First-principles data

4H-SiC, aluminum substitutional on silicon neighboring a carbon-on-silicon antisite defect, 4H host, spin-1/2 pair with charge 0 on two quasi-cubic silicon sites, roughly C1 symmetry; DD-PBE0 on HSE06 geometries; net spin magnetization summed over all Al sites: 0.04 electrons; net spin magnetization summed over all C sites: 0.92 electrons; net spin magnetization summed over all Si sites: 0.04 electrons
amorphous Si3N4 with 4.3 NH2 and 4.3 NH per nm², band of the antisymmetric N-H stretch of NH2 bonded to Si (the lower in wavenumber of 2 such; one mode per cell) at the reacting site after the step N-H* + SiMe3(NMe2) → N-SiMe3* + HNMe2, 1.2 nm² cell; rev-vdW-DF2 (remark: not checked against measurements; one small patch, and a learned potential made the glass; the product may have lower forms); absolute IR intensity A per cell (E-field perpendicular to the surface): 0.1 km/mol
MoBr3–Br bond-breaking step MoBr4* → MoBr3* + Br* on Si-terminated t-MoSi2(112) with 6.5 CH3 nm⁻² preadsorbed, supercell area of 1.24 nm²; rev-vdW-DF2 (remark: this method missed its lab check on clean surfaces' barriers; the layer has a lower arrangement that the search missed; the surface itself rearranges; the layer rearranges into a higher form than its reference, and a lower one may exist; may include a further rebuilding of the surface); apparent activation barrier, referenced to the gas-phase reactant: 0.61 eV
initially adsorbate-free p(2×2) buckled-dimer Si0.5Ge0.5(100), bearing 9.8 adsorbed Cl atoms per nm², reaction Cl(g) → Cl(surface), 1.23 nm² supercell; r²SCAN+rVV10 (remark: this method missed its lab check on metals; a rebuilt layer, which a real surface needn't reach; one random arrangement of the alloy); mean reaction energy between zero coverage and this coverage: -3.56 eV